* tetragonal CoIn4Pd [P4/mmm]: r2SCAN+rVV10 average DOS within approximately ±0.4 eV of the Fermi level 0.570 states/eV per atom
* (001)-oriented orthorhombic As2BaIr surface [Cmcm], 9.0 Å thick: PBEsol WF 3.4 eV
* ScNiCu [Cmcm], (100) surface, 3.9 Å film: HSEsol WF 3.9 eV
* (101)-oriented tetragonal VW surface [P4/nmm], 8.2 Å thick: HSE06 (remark: doubtful: it includes the strain energy of another functional's geometry) surface energy σ 3.3 J/m²
* RhGe [Pnma]: LDA average DOS within approximately ±0.2 eV of the Fermi level 0.482 states/eV per atom
* orthorhombic Rh6Ti5V [Immm]: PET-OMat-S (machine-learned potential) bulk modulus 188 GPa
* Y2IrNi [P21/m]: PBEsol a 5.545 angstrom, unit cell dimension b 4.060 angstrom, lattice parameter c 7.642 angstrom, calculated density 8.819 g/cm3, mean nearest-neighbour distance 2.703 angstrom, cell angle beta (conventional cell) 110.2 degrees
* triclinic CuMg7Si4 [P-1], dopants on nearby sites: HSE06 (remark: doubtful: it includes the strain energy of another functional's geometry) defect–defect interaction energy (negative if attractive) -0.066 eV
* tetragonal InLa2Zn2 [P4/mbm]: r2SCAN+SOC atomic volume 26 A^3/atom
* monoclinic Al3As5Ga3P [Pm], neutral Ga vacancy (V_Ga) (next to 3 As and 1 P), 24-atom supercell, elemental reference states: LAK (remark: doubtful: it includes the strain energy of another functional's geometry) E_form 4.0 eV
* monoclinic Al2NbTa2W3 [C2]: PBEsol atomic volume 16 A^3/atom
* Pt2SSe3, substitutional In on the Pt site (In_Pt) (next to 6 Se) in a sheet, 1-in-12 replacement: r2SCAN+rVV10 (remark: doubtful) WF 6.2 eV
* trigonal AlGaO6Si2 [P31m]: PBEsol (remark: doubtful) conduction-band effective mass 0.41 mₑ
* tetragonal AlCo2Zr2 [P4/mbm]: HSE06 average DOS within approximately ±0.4 eV of the Fermi level 0.583 states/eV per atom
* tetragonal Ni9Sn2W [P4/mmm]: BEEF-vdW average DOS within approximately ±0.4 eV of the Fermi level 0.779 states/eV per atom
* (100)-oriented orthorhombic Pt2SiY surface [Pnma], 7.3 Å thick: HSE06 average DOS within approximately ±0.2 eV of the Fermi level 0.550 states/eV per atom
* Sn4GeS5Se5, neutral Se-on-S antisite (site 4 of 5) in a sheet, 30-atom cell: r2SCAN+rVV10 (remark: doubtful) IP 6.6 eV
* orthorhombic AlCaIr2Nb [F222]: LDA average DOS within approximately ±0.4 eV of the Fermi level 0.733 states/eV per atom
* NaTmS2O8 [P21/m], (010) surface, 6.9 Å film: HSE06 IP 8.8 eV
* orthorhombic Au5Mg3PdZn3 [Imm2]: r2SCAN (remark: doubtful: the cell and its end members may not have kept one structure) mixing energy relative to MgPd2Zn and MgAu2Zn in the I4/mmm structure 0.054 meV/atom
* tetragonal CuNiPd6 [P4/mmm]: PBEsol+DMFT highest long-lived on-site d-electron moment in the paramagnetic (PM) phase 0.844 μB, largest instantaneous d-electron local moment 1.051 μB
* (11-20)-oriented trigonal Cu2MgSrZn2 surface [P-3m1], 8.6 Å thick: r2SCAN surface energy σ 1.0 J/m²
* monoclinic Ba6S2Se3 [C2]: LAK calculated energy gap 0.0 eV
* orthorhombic F4Zr [Ccce]: r2SCAN+D3(BJ)-ATM (remark: doubtful) conduction-band effective mass 3.49 mₑ